Simulation summary

Zr2Ni9Ga (space group P4/mmm) was studied in r²SCAN (remark: metallic, and in good metals electrons carry most of the heat), where its bulk over shear modulus equals 2.23, its longitudinal sound speed equals 5.89 km/s, its transverse sound speed equals 3.12 km/s, its mean sound speed equals 3.49 km/s, its Debye temperature equals 451 K and its minimum lattice thermal conductivity equals 1.3 W/(m K).
Within r²SCAN+U, nickel manganite (space group Imma) is found to have a bulk over shear modulus of 3.08, a longitudinal sound speed of 6.95 km/s, a transverse sound speed of 3.30 km/s, a mean sound speed of 3.72 km/s, a Debye temperature of 504 K and a minimum lattice thermal conductivity of 1.6 W/(m K).
Within r²SCAN, ScMgNi2 (space group Fm-3m) (remark: metallic, and in good metals electrons carry most of the heat) is found to have a bulk over shear modulus of 2.65, a longitudinal sound speed of 5.53 km/s, a transverse sound speed of 2.77 km/s, a mean sound speed of 3.11 km/s, a Debye temperature of 378 K and a minimum lattice thermal conductivity of 1.0 W/(m K).
Gd3Bi5O12 (space group I-43m) was studied in r²SCAN, where its bulk over shear modulus equals 1.64, its longitudinal sound speed equals 3.79 km/s, its transverse sound speed equals 2.20 km/s, its mean sound speed equals 2.44 km/s, its Debye temperature equals 283 K and its minimum lattice thermal conductivity equals 0.69 W/(m K).
NdCo2As2 (space group I4/mmm) was studied in r²SCAN (remark: metallic, and in good metals electrons carry most of the heat), where its bulk over shear modulus equals 1.68, its longitudinal sound speed equals 5.02 km/s, its transverse sound speed equals 2.89 km/s, its mean sound speed equals 3.21 km/s, its Debye temperature equals 375 K and its minimum lattice thermal conductivity equals 0.93 W/(m K).
D019 Mg0.25Cd0.75 was studied in r²SCAN (remark: metallic, and in good metals electrons carry most of the heat), where its bulk over shear modulus equals 3.35, its longitudinal sound speed equals 3.25 km/s, its transverse sound speed equals 1.50 km/s, its mean sound speed equals 1.69 km/s, its Debye temperature equals 183 K and its minimum lattice thermal conductivity equals 0.46 W/(m K).
HfZr2Ni4Bi2Sb2 (space group I-42m) was studied in r²SCAN, where its bulk over shear modulus equals 1.76, its longitudinal sound speed equals 4.64 km/s, its transverse sound speed equals 2.64 km/s, its mean sound speed equals 2.93 km/s, its Debye temperature equals 318 K and its minimum lattice thermal conductivity equals 0.73 W/(m K).
PdSn3 (space group Cmce) was studied in r²SCAN (remark: metallic, and in good metals electrons carry most of the heat), where its bulk over shear modulus equals 2.44, its longitudinal sound speed equals 3.66 km/s, its transverse sound speed equals 1.89 km/s, its mean sound speed equals 2.11 km/s, its Debye temperature equals 221 K and its minimum lattice thermal conductivity equals 0.51 W/(m K).
Ba3Ag4Al7 (space group C2/m) was studied in r²SCAN (remark: metallic, and in good metals electrons carry most of the heat), where its bulk over shear modulus equals 1.73, its longitudinal sound speed equals 3.74 km/s, its transverse sound speed equals 2.14 km/s, its mean sound speed equals 2.37 km/s, its Debye temperature equals 243 K and its minimum lattice thermal conductivity equals 0.53 W/(m K).
thorite (thorium(IV) silicate) was studied in r²SCAN, where its bulk over shear modulus equals 2.91, its longitudinal sound speed equals 6.23 km/s, its transverse sound speed equals 3.02 km/s, its mean sound speed equals 3.40 km/s, its Debye temperature equals 425 K and its minimum lattice thermal conductivity equals 1.2 W/(m K).
Within r²SCAN, CoPS (space group Pbca) is found to have a bulk over shear modulus of 1.18, a longitudinal sound speed of 8.03 km/s, a transverse sound speed of 5.07 km/s, a mean sound speed of 5.57 km/s, a Debye temperature of 700 K and a minimum lattice thermal conductivity of 1.8 W/(m K).
Within r²SCAN, LaRhCuAl2 (space group P4/nmm) (remark: metallic, and in good metals electrons carry most of the heat) is found to have a bulk over shear modulus of 2.07, a longitudinal sound speed of 4.99 km/s, a transverse sound speed of 2.70 km/s, a mean sound speed of 3.02 km/s, a Debye temperature of 339 K and a minimum lattice thermal conductivity of 0.82 W/(m K).
Within r²SCAN+rVV10, niobium trisulphide (space group P2_1/m) (remark: metallic, and in good metals electrons carry most of the heat) is found to have a bulk over shear modulus of 1.73, a longitudinal sound speed of 4.84 km/s, a transverse sound speed of 2.76 km/s, a mean sound speed of 3.07 km/s, a Debye temperature of 348 K and a minimum lattice thermal conductivity of 0.83 W/(m K).
Pd2AuZn2 (space group P4/mbm) was studied in r²SCAN (remark: metallic, and in good metals electrons carry most of the heat), where its bulk over shear modulus equals 6.28, its longitudinal sound speed equals 3.80 km/s, its transverse sound speed equals 1.38 km/s, its mean sound speed equals 1.56 km/s, its Debye temperature equals 189 K and its minimum lattice thermal conductivity equals 0.60 W/(m K).
Within r²SCAN+U, Na2Ni(SO4)2·4H2O (space group P21/c) is found to have a bulk over shear modulus of 1.75, a longitudinal sound speed of 5.28 km/s, a transverse sound speed of 3.01 km/s, a mean sound speed of 3.34 km/s, a Debye temperature of 467 K and a minimum lattice thermal conductivity of 1.4 W/(m K).
Co2Ni5Pt5 (space group C2/m) was studied in r²SCAN (remark: metallic, and in good metals electrons carry most of the heat), where its bulk over shear modulus equals 2.46, its longitudinal sound speed equals 4.88 km/s, its transverse sound speed equals 2.50 km/s, its mean sound speed equals 2.80 km/s, its Debye temperature equals 357 K and its minimum lattice thermal conductivity equals 1.0 W/(m K).
Sr2CaAl2As4 (space group C2/m) was studied in r²SCAN+rVV10, where its bulk over shear modulus equals 1.68, its longitudinal sound speed equals 4.60 km/s, its transverse sound speed equals 2.65 km/s, its mean sound speed equals 2.94 km/s, its Debye temperature equals 300 K and its minimum lattice thermal conductivity equals 0.65 W/(m K).
Sr4ZnIn3 (space group P4/mmm) was studied in r²SCAN (remark: metallic, and in good metals electrons carry most of the heat), where its bulk over shear modulus equals 1.55, its longitudinal sound speed equals 3.39 km/s, its transverse sound speed equals 2.00 km/s, its mean sound speed equals 2.21 km/s, its Debye temperature equals 206 K and its minimum lattice thermal conductivity equals 0.40 W/(m K).
Within r²SCAN, ordered Mg0.75Cd0.25O (space group Pmmm) is found to have a bulk over shear modulus of 1.63, a longitudinal sound speed of 7.64 km/s, a transverse sound speed of 4.44 km/s, a mean sound speed of 4.92 km/s, a Debye temperature of 672 K and a minimum lattice thermal conductivity of 1.9 W/(m K).
V2NiGe (space group P21/m) was studied in r²SCAN (remark: metallic, and in good metals electrons carry most of the heat), where its bulk over shear modulus equals 1.92, its longitudinal sound speed equals 6.04 km/s, its transverse sound speed equals 3.35 km/s, its mean sound speed equals 3.73 km/s, its Debye temperature equals 476 K and its minimum lattice thermal conductivity equals 1.3 W/(m K).
cadmium metaarsenate (space group P-31m) was studied in r²SCAN, where its bulk over shear modulus equals 2.19, its longitudinal sound speed equals 6.41 km/s, its transverse sound speed equals 3.41 km/s, its mean sound speed equals 3.81 km/s, its Debye temperature equals 509 K and its minimum lattice thermal conductivity equals 1.5 W/(m K).
yavapaiite-type BaGe(PO4)2 was studied in r²SCAN, where its bulk over shear modulus equals 1.51, its longitudinal sound speed equals 6.02 km/s, its transverse sound speed equals 3.57 km/s, its mean sound speed equals 3.95 km/s, its Debye temperature equals 500 K and its minimum lattice thermal conductivity equals 1.3 W/(m K).
Within r²SCAN, V5Mo4Au (space group P4/mmm) (remark: metallic, and in good metals electrons carry most of the heat) is found to have a bulk over shear modulus of 2.95, a longitudinal sound speed of 5.72 km/s, a transverse sound speed of 2.76 km/s, a mean sound speed of 3.11 km/s, a Debye temperature of 378 K and a minimum lattice thermal conductivity of 1.0 W/(m K).
Zr4TiIn5 (space group P4/mmm) was studied in r²SCAN (remark: metallic, and in good metals electrons carry most of the heat), where its bulk over shear modulus equals 1.82, its longitudinal sound speed equals 4.73 km/s, its transverse sound speed equals 2.67 km/s, its mean sound speed equals 2.97 km/s, its Debye temperature equals 318 K and its minimum lattice thermal conductivity equals 0.73 W/(m K).